When Ti2FeIr (space group Fm-3m) is calculated with PBEsol+DMFT, the largest lasting moment of a d shell in the paramagnet is 0.873 μB, the largest instantaneous moment of a d shell is 1.867 μB and the mass enhancement of the quasiparticles is 2.023.

When Cr4In (space group I4/m, no. 87) is calculated with DFT-PBEsol (remark: not the ground state; doubtful: two programs disagree under PBEsol), the extinction coefficient at 589 nm is 4.490.

When PdAuNiSn2 (space group P3m1, no. 156) is calculated with PET-OMat-S (machine-learned potential), the elastic constant C44 is 16.27 GPa, the Poisson's ratio (Hill average) is 0.423, the longitudinal speed of sound in a polycrystal is 3.426 km/s, the transverse speed of sound in a polycrystal is 1.253 km/s and the elastic Debye temperature is 159.0 K.

We ran DFT (r2SCAN) on Ag2AuSn (space group P3m1, no. 156) and found that its formation energy is 0.11 eV/atom.

When ZrTiIr4Cu2 (space group P4/mmm) (1 + 1 superlattice) is calculated with DFT (r2SCAN) (remark: doubtful: the average over energy may be far from the value at the Fermi level itself, and can even change the other way), the density of states within about 0.4 eV of the Fermi level is 0.701 states/eV per atom.

We ran hybrid DFT (HSE06) on CsSbS2 (space group R3m, no. 160) and found that its electron effective mass is 0.24 m_e.

We ran MS0 on Au2InSn (space group P-6m2, no. 187) (1 + 1 superlattice) and found that its formation energy is -0.33 eV/atom.

We ran DFT-PBEsol on MnCo3Ga2 (space group Cmmm, no. 65) and found that its lattice constant a is 3.983 Å, its lattice constant b is 11.93 Å, its lattice constant c is 2.897 Å, its density is 8.957 g/cm³, its mean distance to the nearest neighbour is 2.436 Å and its mean distance from Mn to its 14 nearest neighbours is 2.612 Å.